Computed values

polar o-Hf0.5Zr0.5O2 co-doped on the cation sublattice with La (6.25%) and P (6.25%), stress-free, one quasi-random Hf14Zr14La2P2O64 cell, single domain, axis 1 the long one and 3 along the polarization as counted from fluorite by r2SCAN+rVV10 (remark: not checked against measurements; the polar phase is strongly distorted; a more distorted form of the stress-free polar phase is lower; uncertain, as one strain is very soft) → piezoelectric modulus d31 12.8 pm/V, piezoelectric modulus d32 -27.1 pm/V, piezoelectric modulus d15 20.2 pm/V, piezoelectric modulus d24 4.5 pm/V